Crystal; Case; Functional; Remark; Core-level Cu 2p3/2 binding-energy shift (relative to Cu bonded to 2 O and 2 C in gaseous Cu(hfac)(vtms)) [eV]
OH-terminated α-cristobalite SiO2(101) bearing 4.9 single Si–OH groups per square nanometer; "Cu atom (in C5HCuF6O2; bonded to 2 O, and to O of the surface) of the adsorbed product of the step O-H* + Cu(hfac)2 → O-Cu(hfac)* + Hhfac, coverage 0.61 × 10¹⁴ cm⁻²"; HSE06 ΔSCF on r²SCAN+rVV10 geometries; "not checked against measurements; the product may have lower forms; less sure, as electrons probably drifted into a level that the hole pulls down; about the mean of a spin-split line; functionals disagree widely; less sure for a transition metal in a compound"; 0.75